Computed values

According to rev-vdW-DF2, ScBr adsorbed on Al/Sc-terminated Al3Sc(111) precovered with 12.1 N per nm² (1.16 nm² cell) (remark: the surface itself rearranges; the layer rearranges into a higher form than its reference, and a lower one may exist; the layer has a lower arrangement that the search missed; may include a further rebuilding of the surface) has a shortest bond from adsorbate Sc to surface Sc of 2.74 Å, a shortest bond from adsorbate Sc to surface Al of 3.02 Å, a shortest bond from adsorbate Br to surface Al of 2.61 Å and a Sc-Br bond length within the adsorbate of 2.67 Å.
At the r2SCAN+rVV10 level, a gain peak (mostly the Hf-H stretch of HfH bonded to five C, N and O) in the infrared difference spectrum (after less before, reacting groups only, field normal to the surface, 20 cm-1 line width) of the step O-Hf(C5H5)(NMe2)2* → O-HfH(C5H5)(NMe2)* + MeN=CH2 (earlier: HfCp(NMe2)3 binds at O-H and loses NMe2 as HNMe2) on OH-terminated α-cristobalite SiO2(101) with 4.9 single Si-OH groups per nm² (1.6 nm² surface cell) (remark: such values missed their lab check in r2SCAN+rVV10; the product may have lower forms) shows a harmonic wavenumber of 1558 cm-1.
At the DFT-r2SCAN level, an As interstitial defect in zincblende AlP (remark: the spin is unsure; a lower state may be missing; the guest may have taken a host atom's site) shows a unpaired electrons (charge +3) of 0.0.
According to r2SCAN+rVV10, one Cu atom on free-standing graphene with a single C vacancy, at 2% biaxial tension (remark: not checked against measurements; assumes that the spin changes freely; leaving the opening costs more) has a barrier to pass through the sheet from where it lands of 1.11 eV.
At the HSE06 ΔSCF on r2SCAN geometries level, an O atom (of a hydroxyl; neighbours In at 2.20 Å (which has 5 O), Zn at 2.27 Å (4 O), In at 2.49 Å (6 O); H at 0.977 Å; 0.98 Å from the defect) at interstitial H (charge +1; as a hydroxyl; nearest metals Zn at 2.6 Å, In at 2.6 Å, In at 2.6 Å, Zn at 3.0 Å and Ga at 3.0 Å) in non-crystalline In–Ga–Zn oxide with [In]:[Ga]:[Zn] = 2:1:1 (remark: a learned potential made the glass; without the cell's charged background, about 0.2 eV higher per unit of positive charge) shows a core-level O 1s binding-energy shift (relative to its element's mean in the defect-free film) of 1.55 eV.
At the rev-vdW-DF2 level, 1,2,4-triazole adsorbed on Co(0001), with a full layer of H in fcc hollows (coverage 1.19 per nm², intact) (remark: not checked against measurements) shows an adsorption energy (negative if bound) of -0.36 eV.
According to DFT-r2SCAN, the F-43m InAs host with germanium incorporated at 3.7% of the arsenic lattice positions (6.6×10²⁰ cm⁻³) (ordered array of charge-neutral dopants, undoped lattice constants from r2SCAN+rVV10) (remark: the same calculation in HSE06 missed its lab check) has a change from spin-orbit coupling in the optical effective mass (undoped host with as many holes in rigid bands) of 23 %.
At the DFT-r2SCAN level, a Mg-site vacancy next to Na replacing Mg in B1 MgO (ground-state configuration in each charge state) (remark: the supercell may bias an open shell's anisotropy; not checked against measurements) shows a slope of the formation energy with tensile biaxial strain in the (001) plane (charge 0, minimum over orientations) of -83 meV/%, a slope of the formation energy with tensile biaxial strain in the (001) plane (charge 0, maximum over orientations) of -81 meV/%, a slope of the formation energy with tensile strain under uniaxial stress along [110] (charge 0, minimum over orientations) of -41 meV/% and a slope of the formation energy with tensile strain under uniaxial stress along [110] (charge 0, maximum over orientations) of -38 meV/%.
According to DFT-r2SCAN, P at the Σ3 (111)[1-10] symmetric tilt grain boundary in bcc W (one solute atom per 0.70 nm²) (remark: only its sign was checked against measurements) has a Rice-Wang change in the work of separation per solute atom (negative if embrittling) (solute at its most stable site on either fracture surface) of -0.86 eV and a change in the work of separation per area (solute at its most stable site on either fracture surface) of -0.20 J/m².
At the DFT-PBEsol level, O-deficient t-Hf0.5Zr0.5O2 (P42/nmc) with 1.56% of O sites vacant and uncompensated (-2% biaxial strain relative to the polar phase's (001) plane, lowest-energy orientation for this phase, one Hf16Zr16O63 SQS cell) (remark: not checked against measurements) shows a mean optical permittivity of 5.61.
According to r2SCAN+rVV10, an M-phase (P21/c) ZrO2 (111) film with 5 layers of metal ions and vacuum on both sides (with 5 adsorbed H2O per face in a 49 Å² surface unit cell) (remark: not checked against measurements) has a mean bond length of OH bound to 2 cations (at the surface) of 2.15 Å, a mean Bader charge of OH bound to 2 cations (at the surface) of -0.69 e, a mean Bader charge of H2O bound to no cations (at the surface) of -0.02 e, a mean bond length of H2O bound to 1 cation (at the surface) of 2.36 Å and a mean Bader charge of H2O bound to 1 cation (at the surface) of 0.00 e.
According to ωB97M-V/SMD//B3LYP-D4 with 12 explicit outer waters, aqueous [Cu(SO4)2(H2O)4]²⁻ (octahedral, doublet, ligand bound by 2 sulfuryl O; ligand, in any protonation state: sulfate) has a total intrinsic atomic orbital charge on the outer waters of -0.22 e.
At the optB86b-vdW on r2SCAN geometries level, Ru diffusing by the vacancy mechanism in Mo in Im-3m, No. 229 (on the Mo sublattice, in a pair with one Mo vacancy) (remark: not checked against measurements) shows a migration barrier (in all three dimensions) of 1.09 eV, a top of the highest hop in which the guest moves (above the lowest guest-vacancy pair) of 0.94 eV and a solute-vacancy binding energy (positive if they attract) of 0.38 eV.
At the r2SCAN+rVV10 level, a free-standing (100) film of 6 cation layers cut from monoclinic (P21/c) HfO2 (with 2 × (O added as a peroxide) on each face per 27 Å² cell) (remark: not checked against measurements; rough) shows an energy of a triplet state above the singlet of 3.3 eV.
At the DFT-r2SCAN level, a Ga atom (with a share of the trapped electrons; neighbours O at 1.89, 1.90 and 1.91 Å; nearest metal Zn at 2.49 Å; 3.44 Å from the defect) at interstitial H (charge -1; as a hydroxyl; nearest metals In at 2.5 Å, Zn at 2.6 Å, In at 2.8 Å, Zn at 2.8 Å and Zn at 2.8 Å) in low-density amorphous InGaZnO4 (4.75 g/cm³) (remark: such values missed their lab check; a learned potential made the glass; metals trap two of the electrons, and in HSE06 such forms are almost never as stable as charge +1; includes a lasting rearrangement of the glass) shows a quadrupole coupling C_Q of ⁷¹Ga of 24.7 MHz and a field-gradient asymmetry η of 0.39.
According to transition-state theory on ωB97M-V, the gas-phase reaction Zr(iPr)4 → ZrH(iPr)3 + propene (remark: not checked against measurements; the saddle lies below the separated products) has a log10 of the high-pressure rate constant in s⁻¹ (200 °C) of 0.4, a log10 of the high-pressure rate constant in s⁻¹ (300 °C) of 2.5 and a log10 of the high-pressure rate constant in s⁻¹ (400 °C) of 4.0.
According to r2SCAN-D4/SMD//B3LYP-D4 with 12 explicit outer waters, the aqueous half-reaction [Ir(NH3)6]⁴⁺ + e⁻ ⇌ [Ir(NH3)6]³⁺ (remark: the method's mean absolute error on like measurements is 0.30 V) has a standard reduction potential vs SHE of 2.26 V.
According to ωB97X-D3(BJ), gaseous SbMe2(SMe) (name: (methanethiolato)dimethylantimony) has a Hirshfeld charge on the Sb atom of 0.28 e, a Hirshfeld charge on each methyl ligand of -0.07 e and a Hirshfeld charge on the methanethiolato ligand of -0.13 e.
According to ωB97M-V//ωB97X-D3(BJ), the reactant complex of the gas-phase ligand exchange CuI + SiH3N(CH3)2 → Cu(N(CH3)2) + SiH3I (singlet spin state) (remark: not checked against measurements) has an enthalpy at 298 K relative to the separated reactants of -139.1 kJ/mol.
At the transition-state theory with Eckart tunneling on r2SCAN-D4//ωB97X-D3(BJ) level, the bimolecular gas-phase exchange Si(CH3)4 + Si2H6 → SiH(CH3)3 + CH3SiH2SiH3 (remark: not checked against measurements) shows a log10 of the rate constant in cm³ molecule⁻¹ s⁻¹ (100 °C, high-pressure limit) of -54.2, a log10 of the rate constant in cm³ molecule⁻¹ s⁻¹ (200 °C, high-pressure limit) of -45.8, a log10 of the rate constant in cm³ molecule⁻¹ s⁻¹ (300 °C, high-pressure limit) of -40.3 and a log10 of the rate constant in cm³ molecule⁻¹ s⁻¹ (400 °C, high-pressure limit) of -36.4.
At the optB86b-vdW level, a bilayer of WSSe (S-W-Se from the bottom) on MoSSe (Se-Mo-S from the bottom) in AbA AbA stacking (sites lettered from the bottom, anions in capitals, strained to a common lattice) (remark: not checked against measurements) shows an electrostatic potential step (vacuum above minus below) of -3.9 mV.
At the harmonic transition-state theory on rev-vdW-DF2 level, the reaction SiIN(CH3)2* → N(CH3)2* + SiI* on Si/Ti-terminated C54-TiSi2(131) (axes a < b < c) (remark: this method missed its lab check on barriers; the surface itself rearranges; the barrier may be far too high, as the path may not begin at the reactant's lowest pose) shows a log10 of the backward rate constant in s⁻¹ (300 °C, per site at unit coverages) of 4.7.
According to r2SCAN + Landauer transport, Mn substituting for Al at the Σ3 (112)[1-10] symmetric tilt grain boundary in CsCl-type RuAl (4.59 solute atoms per nm²) (remark: this method missed its lab check on pure metals' clean boundaries; what a magnetic solute adds depends strongly on the functional; may not be converged) has a specific resistance added to the clean boundary's of 0.338 fΩ m², a specific resistance of 0.993 fΩ m², a mean electron reflection probability of 57.6 % and a Landauer conductance per area of 0.5799 ×10¹⁵ S/m².
According to harmonic transition-state theory on RPBE//rev-vdW-DF2, the reaction Ir(C2H4)2(acac)* + O* → Ir(CH3C(O)CC(CH3)O)(C2H4)2* + OH* on Ir(111) (acac: acetylacetonate) (remark: the barrier may be too low, as DFT didn't follow the whole path) has a log10 of the forward rate constant in s⁻¹ (200 °C, per site at unit coverages) of -1.3, a log10 of the forward rate constant in s⁻¹ (300 °C, per site at unit coverages) of 1.3, a log10 of the forward rate constant in s⁻¹ (400 °C, per site at unit coverages) of 3.2 and a log10 of the backward rate constant in s⁻¹ (300 °C, per site at unit coverages) of -2.2.
At the r2SCAN-D4//ωB97X-D3(BJ) level, gaseous ZnCpMe (name: (cyclopentadienyl)(methyl)zinc) (remark: not checked against measurements; the ion is at best metastable) shows an adiabatic electron affinity (the anion is rearranged) of -0.07 eV and an anion vertical detachment energy (the anion is rearranged) of 0.95 eV.
According to r2SCAN+rVV10, the reaction Al (adatom) + As (top layer) → Al (top layer) + As (adatom) (an adatom's exchange into the top layer) on clean Si(001)-(2×1) capped with a single atomic layer of As (2.36 nm² supercell) has a zero-point correction to the activation barrier of 0.00 eV and a zero-point correction to the reaction energy of 0.00 eV.
According to rev-vdW-DF2, the reaction CHOH* → HCO* + H* on N/Ti-terminated TiN(100) (remark: not checked against measurements) has a reaction energy (each species adsorbed separately) of -0.05 eV.
At the DFT-r2SCAN level, a free-standing [110] nanowire (d = 0.73 nm) of Au in Fm-3m, No. 225 (7 atoms per unit cell, T = 300 K, transport along the wire axis) (remark: not checked against measurements) shows a ballistic conductance of 5.03 G₀, a ballistic conductance per cross-sectional area of 0.925 ×10¹⁵ S/m², a ratio to the bulk's ballistic conductance per area of 1.02 and a ratio to the bulk's conductivity (at the same constant relaxation time) of 1.10.
At the ωB97M-V//ωB97X-D3(BJ) level, gaseous Ru(OH) (name: hydroxoruthenium) shows a ground-state spin multiplicity of 4.
At the rev-vdW-DF2//r2SCAN+rVV10 level, the reaction SiH4(g) → SiH3* + H* (dissociative adsorption) at the two atoms of one dimer (bare Ge and bare Ge) on clean Ge0.875Sn0.125(001)-(2×1) surface of a layer commensurate with the germanium lattice (−1.9% in-plane strain) (2.56 nm² supercell) (remark: r2SCAN+rVV10 missed its lab check on barriers; one random arrangement of the alloy) shows an activation barrier (from the adsorbed state) of 0.69 eV, a transition-state energy (relative to the separated reactants) of 0.42 eV, a reverse barrier of 1.54 eV and an overall barrier (largest rise from any state to a later one) of 0.69 eV.
According to rev-vdW-DF2//r2SCAN+rVV10, the etch step (*C)3Si(OH) + HF(g) → (*C)3SiF + H2O(g) (HF replacing OH) on OH/4H-SiC(0001) (1 OH per surface Si site) (cell area 0.98 nm²) (remark: not checked against measurements; on the hexagonally stacked one of this polytype's two terraces) has an adsorption energy before reaction (negative if bound) of -0.50 eV, a reaction energy (from the separated reactants to the separated products) of -0.12 eV, a reaction energy (from the separated reactants to the adsorbed products, before desorption) of -0.58 eV and a desorption energy of the gaseous product of 0.46 eV.
According to DFT-HSE06, amorphous indium gallium oxide (1:5 In:Ga) with one O replaced by N (O site, first coordination shell in the undefected structure: 3 Ga at 1.84, 1.90, 1.98 Å) (remark: a learned potential made the glass; not checked against measurements, and a related check on crystals missed; the RPA puts such levels lower in energy; one site in one model; includes a lasting rearrangement of the glass) has a transition level below conduction band (+1/-1) of 1.02 eV.